DFT results

According to DFT-r2SCAN, Y3Mg2Ag3 [Immm, orthorhombic] has a calculated band gap of 0.0 eV.

According to DFT-HSE06, Ag4MnGe2S7 [Cc, monoclinic] has a calculated band gap of 2.2 eV.

According to DFT-HSE06, LaBN2 [R-3c, rhombohedral] has a calculated band gap of 3.1 eV.

According to DFT-HSE06, Li2Ti3S6 [C2/m] has a calculated band gap of 0.6 eV.

According to DFT-HSE06, Rb2WO2F4 [C2/m, monoclinic] has a calculated band gap of 4.2 eV.

According to DFT-HSE06, LaAc2NpO8 [P2/m, monoclinic] has a calculated band gap of 2.1 eV.

According to DFT-r2SCAN, Ta3Mn2Rh [P4/mmm] has a calculated band gap of 0.0 eV.

According to DFT-r2SCAN, SrPt2ZnSi2 [P-3m1, trigonal] has a calculated band gap of 0.0 eV.

According to DFT-HSE06, Rb2NpPu2S6 [C2/m] has a calculated band gap of 1.9 eV.

According to DFT-HSE06, Zn2FeSbO6 [P21/m, monoclinic] has a calculated band gap of 3.4 eV.

According to DFT-HSE06, MgCdTeSe [Cc] has a calculated band gap of 2.3 eV.

According to DFT-HSE06, KLi3GeO4 [P-1, triclinic] has a calculated band gap of 6.0 eV.